Calculated properties

We ran r2SCAN on Sr2Ir2InSi (space group P4mm) and found that its Sr-4d N(E_F) per eV per Sr atom is 0.58, its Ir-5d N(E_F) per eV per Ir atom is 0.28, its In-5s N(E_F) per eV per In atom is 0.022, its In-5p N(E_F) per eV per In atom is 0.39 and its Si-3p N(E_F) per eV per Si atom is 0.28.
We ran r2SCAN on Cu₆YLa₅ (space group Immm, no. 71) and found that its real part ε_1 of the complex permittivity for 633 nm light is -2.1 and its dielectric loss factor ε″ at 633 nm wavelength is 13.